β-Si3N4(0001) with 6.0 NH2 and 6.0 NH per nm², reaction N-H* + N-Sn(NMe2)3* → (N)2Sn(NMe2)2* + HNMe2 (later ligand exchange; following N-H* + Sn(NMe2)4 → N-Sn(NMe2)3* + HNMe2; the grafted Sn is bonded to one NH of the surface), 1.50 nm² cell by r2SCAN+rVV10 => H-N distance at the transition state (a bond that the reaction forms) 1.37 Å, Sn-N distance at the transition state (a bond that the reaction forms) 2.37 Å, N-H distance at the transition state (a bond that the reaction breaks) 1.22 Å, Sn-N distance at the transition state (a bond that the reaction breaks) 2.30 Å, lower bound on the transition state's imaginary frequency 910 cm-1
hydroxylated β-Ga2O3(010), with 5.8 terminal OH and 5.8 bridging OH per nm², reaction O-H* + Ga(NEt2)3 → O-Ga(NEt2)2* + HNEt2 (first ligand exchange), 1.37 nm² cell by r2SCAN+rVV10 => H-N distance at the transition state (a bond that the reaction forms) 1.27 Å, Ga-O distance at the transition state (a bond that the reaction forms) 1.96 Å, O-H distance at the transition state (a bond that the reaction breaks) 1.24 Å, Ga-N distance at the transition state (a bond that the reaction breaks) 1.97 Å, lower bound on the transition state's imaginary frequency 571 cm-1